DFT results

PBEsol ΔSCF on r2SCAN+rVV10 geometries run on unfunctionalized (0001) face of hexagonal La₂O₃, surface O atom (bonded to 3 La, and to Si of the adsorbate; 0.6 Å above the adsorbate-free surface's top heavy atom) beside reacted SiCl4 (split into Cl3Si (on La and O) and Cl (on La)), adsorbate coverage of 0.83 per nm² (remark: its lab check passed, but had no case like this; the substrate's O line converged slowly; other products may be lower; a little less sure, as it converged slowly) finished: O 1s binding energy shift relative to the substrate peak = 2.65 eV
LAK ΔSCF on r2SCAN geometries run on amorphous In-Ga oxide (In:Ga = 1:5), O atom (neighbours Ga at 1.82 Å (which has 4 O), Ga at 1.96 Å (5 O), In at 2.04 Å (5 O)), defect-free, quenched sample 3 (remark: not checked against measurements; a learned potential made the glass) finished: EB(O 1s) − ⟨EB(O 1s, defect-free film)⟩ = -0.44 eV
HSE06 ΔSCF on r2SCAN geometries run on In-Ga-Zn oxide (amorphous, 2:3:1 metal atomic ratio), O atom (neighbours Ga at 1.80 Å (which has 4 O), Ga at 1.85 Å (4 O), In at 2.28 Å (5 O); 3.38 Å from the defect) at an O vacancy (charge +2; the missing O was bonded to 1 In and 2 Ga; nearest metals Ga at 2.4 Å, In at 2.5 Å, Ga at 3.4 Å, In at 3.4 Å and Ga at 3.4 Å) (remark: not checked against measurements; a learned potential made the glass; includes a lasting rearrangement of the glass; without the cell's charged background, about 0.2 eV higher per unit of positive charge) finished: EB(O 1s) − ⟨EB(O 1s, defect-free film)⟩ = -0.14 eV
PBEsol ΔSCF on r2SCAN+rVV10 geometries run on α-cristobalite SiO₂(101) surface with 4.9 single silanol groups per nm², O atom (in CHCoO2; bonded to C and Co; one of 2 alike) of the adsorbed product of the step O-Co(C5H5)* + HCOOH → O-Co(O2CH)* + CpH (earlier: CoCp2 binds at O-H and loses Cp as CpH), adsorbate coverage of 0.61 per nm² (remark: not checked against measurements; the product may have lower forms) finished: O 1s binding energy shift relative to O bonded to C in gas-phase HCOOH = -0.83 eV